First-principles data

TASK gives Al_Ga + F near the interface of amorphous HfO₂ on amorphous InGaZnO₄ (2.9 Å into the amorphous InGaZnO4 from interface 1) (remark: one site in one model; a metastable level in HSE06; its depth differs with its charge; the same calculation in HSE06 missed its lab check) a transition level above valence band of amorphous InGaZnO4 (0/-1) of 0.35 eV.
TASK gives substitutional C on the O site plus added H near the a-SiO₂/a-InGaZnO₄ heterointerface (interface model 2) (6.6 Å into the amorphous InGaZnO4 from interface 1) (remark: one site in one model; one charge is only metastable; the defect moves or rebonds away from this site; a nearby site is lower; a lower state of another sort isn't counted; includes a wider rearrangement of the stack; an unsure charge correction; its depth differs with its charge; the same calculation in HSE06 missed its lab check) a transition level above valence band of amorphous InGaZnO4 (+4/+3) of 5.22 eV.